First-principles data

Task: estimate the r2SCAN+rVV10 result for a-Nb0.51Ti0.49O2.255 (remark: a learned potential made the glass).
Answer: density 4.25 g/cm³